[PET-OMAD-S (machine-learned potential)] Hf2Ta2CN (Cmmm): Voigt–Reuss–Hill shear modulus = 130.4 GPa, modulus of elasticity (Hill average) = 326.8 GPa, VRH Poisson's ratio = 0.253, longitudinal wave speed c_L in a polycrystal = 5.267 km/s, isotropic aggregate V_S = 3.030 km/s, Debye temperature derived from elastic moduli = 410.7 K